Calculated properties

At the PBEsol ΔSCF on r²SCAN+rVV10 geometries level, a surface Hf atom (bonded to 6 O, and to O of the adsorbate; 1.5 Å below the adsorbate-free surface's top heavy atom) beside the adsorbed product of the step O-HfBr3* + H2O → O-HfBr2(OH)* + HBr (earlier: HfBr4 binds at O-H and loses Br as HBr) on hydroxylated monoclinic HfO2(-111) surface (2.3 terminal OH/nm², 2.3 bridging OH/nm²) (coverage = 0.76/nm2) (remark: its lab check passed, but had no case like this; the product may have lower forms; less sure for a transition metal in a compound) shows a hafnium 4f7/2 core-electron binding energy shift (ΔCEBE) from the same level in the substrate of 0.15 eV.